PBEsol gives a neutral F vacancy (site 1 of 2) in NaNiF3 in Cmcm (30-atom cell) (remark: not the ground state) a net spin moment of the cell of 11 μB and a largest spin moment on one atom of 1.634 μB.
OFR2 predicts that a neutral O interstitial in FeBiO4 in Cmmm (24-atom cell) (remark: doubtful: the cells may be in different spin or electronic states, so their differences needn't come from the stated change) has a net spin moment of the cell of 14.24 μB.
r²SCAN+rVV10 gives the H_{i}^{×} defect in trigonal CoPbO6At in P312, #149 (27-site supercell) a net spin moment of the cell of 1 μB and a largest spin moment on one atom of 0.696 μB.
PBEsol gives the Au_{Ru} defect (site 2 of 3) in trigonal Ru3Co6Cu5 in P3m1, #156 (doped with 11.1% gold) (remark: doubtful: the result may have an error that comes from the set-up or the analysis) a net spin moment of the cell of 23.89 μB.
r²SCAN+rVV10 gives a neutral Mo-on-Te antisite (site 1 of 3) in Mo4SSe4Te3 in Cm (24-atom cell) a net spin moment of the cell of 2 μB and a largest spin moment on one atom of 1.402 μB.
TASK gives the Hg_{Ga} defect (site 2 of 2) in rhombohedral Ga2Al3BN6 in R3, #146 (1 out of 8) a net spin moment of the cell of 1 μB and a largest spin moment on one atom of 0.156 μB.
r²SCAN+rVV10 predicts that the Li_{Hg} defect in tetragonal Rb2HgO2 in I4/mmm, #139 (1 out of 9) has a net spin moment of the cell of 1 μB and a largest spin moment on one atom of 0.390 μB.
r2SCAN predicts that the Hg_{Ga} defect in tetragonal Ga2Se2Te in I4_1md, #109 (1 out of 16) (remark: doubtful: the moment doesn't fit the electron count, so bands are partly filled on this k-mesh) has a net spin moment of the cell of 0.731 μB and a largest spin moment on one atom of 0.147 μB.
PBEsol predicts that the Sr_{Lu} defect in M'-lutetium tantalate (1 out of 4) (remark: doubtful: the moment doesn't fit the electron count, so bands are partly filled on this k-mesh) has a net spin moment of the cell of 0.773 μB and a largest spin moment on one atom of 0.072 μB.
PBEsol predicts that Mn substituting for Li (12-fold site) in Li8PtO6 in R-3 (6.25% Mn) has a net spin moment of the cell of 4 μB and a largest spin moment on one atom of 3.116 μB.
r²SCAN+D3(BJ) predicts that the Re_{Mg} defect in magnesium metasilicate post-perovskite (doped with 16.7% rhenium) has a net spin moment of the cell of 1 μB and a largest spin moment on one atom of 0.604 μB.
TM gives the Ga_{Si} defect in wurtz-stannite Cu2MnSiSe4 (1 out of 4) a net spin moment of the cell of 19 μB and a largest spin moment on one atom of 4.240 μB.
r2SCAN predicts that a vanadium atom occupying a W lattice site in monoclinic Mg3WO6 in P2_1/c, #14 (1 out of 4) has a net spin moment of the cell of 1 μB and a largest spin moment on one atom of 0.248 μB.
SCAN+rVV10 gives the Vac_{Sn}^{×} defect (site 2 of 2) in monoclinic HfZrSn2S8 in P2/m, #10 (24-site supercell) a net spin moment of the cell of 0.004 μB and a largest spin moment on one atom of 0.000 μB.
HSE06 gives the As_{Te} defect (site 4 of 4) in trigonal Cd5HgS2Te4 in P3m1, #156 (1 out of 12) (remark: doubtful: a missing or small moment may come from starting with too little spin, or none) a net spin moment of the cell of 0.000 μB and a largest spin moment on one atom of 0.000 μB.
PBEsol gives the P_{O} defect (4-fold site) in orthorhombic perovskite calcium zirconate (1 out of 24) a net spin moment of the cell of 1 μB and a largest spin moment on one atom of 0.311 μB.
r2SCAN predicts that the Na_{Ge} defect (site 1 of 3) in triclinic CaGe2O5 (1 out of 8) has a net spin moment of the cell of 3 μB.
r2SCAN gives the Cl_{O} defect (site 2 of 2) in orthorhombic K3YB2O6 in Pnnm, #58 (1 out of 24) (remark: doubtful) a net spin moment of the cell of 0.250 μB and a largest spin moment on one atom of 0.007 μB.
r²SCAN+rVV10 gives the Vac_{As}^{×} defect (site 3 of 4) in rhombohedral Ga2AlAs3 in R3, #146 (48-site supercell) (remark: doubtful) a net spin moment of the cell of 0.250 μB and a largest spin moment on one atom of 0.022 μB.
r²SCAN+D3(BJ) predicts that the Vac_{As}^{×} defect (site 1 of 5) in rhombohedral In4Ga3P2As5 in R3m, #160 (42-site supercell) (remark: doubtful: the moment doesn't fit the electron count, so bands are partly filled on this k-mesh) has a net spin moment of the cell of 0.875 μB and a largest spin moment on one atom of 0.095 μB.
r2SCAN gives Pt substituting for Au in Cs5AuO2Se in P4/mmm (1 in 4) a net spin moment of the cell of 1 μB and a largest spin moment on one atom of 0.423 μB.
AK13 predicts that the N_{O} defect (next to 1 Ge) in tetragonal U2SiGeO8 in I-4, #82 (doped with 12.5% nitrogen) has a net spin moment of the cell of 3 μB and a largest spin moment on one atom of 1.625 μB.
HSE06 predicts that the Cr_{Ti}^{×} defect in rhombohedral Cr2TiHf2N5 in R-3m, #166 (40-site supercell) (remark: doubtful) has a net spin moment of the cell of 23.72 μB.
PBEsol gives the Bi_{Zn} defect (6-fold site) in ordered inverse spinel zinc orthotitanate (1 out of 8) (remark: doubtful) a net spin moment of the cell of 0.497 μB and a largest spin moment on one atom of 0.114 μB.
r2SCAN gives the Vac_{Sc}^{×} defect (site 1 of 4) in monoclinic Sc4In2AlN7 in Cm, #8 (42-site supercell) (remark: doubtful: the moment doesn't fit the electron count, so bands are partly filled on this k-mesh) a net spin moment of the cell of 2.151 μB and a largest spin moment on one atom of 0.561 μB.
LDA predicts that the Co_{Ca} defect in cubic calcium fluoride in Fm-3m, #225 (1 out of 8) has a net spin moment of the cell of 3 μB and a largest spin moment on one atom of 2.760 μB.
HSE06 predicts that the Sb_{Ga} defect in ZB gallium arsenide (doped with 12.5% antimony) (remark: doubtful) has a net spin moment of the cell of 0.250 μB and a largest spin moment on one atom of 0.016 μB.
PBEsol+SOC gives the Ag_{Mg} defect (site 2 of 6) in rhombohedral Mg3ZnO4 in R3m, #160 (doped with 16.7% silver) a net spin moment of the cell of 0.999 μB, a largest spin moment on one atom of 0.372 μB and a largest orbital moment on one atom, in size of 0.030 μB.
rSCAN predicts that the C_{O} defect (4-fold site) in CaIrO3-type magnesium metagermanate (1 out of 30) has a net spin moment of the cell of 2 μB and a largest spin moment on one atom of 0.838 μB.
PBEsol gives the Si_{Sb} defect in monoclinic YSbS3 in P2_1/m, #11 (1 out of 6) a net spin moment of the cell of 1 μB and a largest spin moment on one atom of 0.209 μB.
r2SCAN gives the Vac_{F}^{×} defect in rhombohedral CdRhF6 in R-3, #148 (32-site supercell) a net spin moment of the cell of 3 μB and a largest spin moment on one atom of 0.579 μB.
HLE17 gives Zn substituting for Fe in epsilon-FeSi in P213 (1 in 16) (remark: doubtful: the moment doesn't fit the electron count, so bands are partly filled on this k-mesh) a net spin moment of the cell of 13.54 μB and a largest spin moment on one atom of 1.808 μB.